Formula	Space group	Method	Bulk modulus [GPa]
CrMoCN	P3m1	MACE-MPA-0 (machine-learned potential)	369
BaCoAuP	P4/nmm	SevenNet-l3i5 (machine-learned potential)	62